* trigonal Cs3SrSn2Br9 (P-3m1): r2SCAN+rVV10 principal component of the electric field gradient at the strontium site -0.051 ×10²¹ V/m², EFG asymmetry (Sr) 0.00, absolute value of the nuclear quadrupole coupling constant of strontium 0.377 MHz, highest ν_NQR(Sr) 0.063 MHz, principal component of the electric field gradient at the tin site 0.192 ×10²¹ V/m², EFG asymmetry (Sn) 0.00
* triclinic CsNH2 (P1): r2SCAN principal component of the electric field gradient at the cesium site -5.71 ×10²¹ V/m², EFG asymmetry (Cs) 0.75, absolute value of the nuclear quadrupole coupling constant of cesium 0.474 MHz, highest ν_NQR(Cs) 0.095 MHz, principal component of the electric field gradient at the nitrogen site -7.77 ×10²¹ V/m², EFG asymmetry (N) 0.77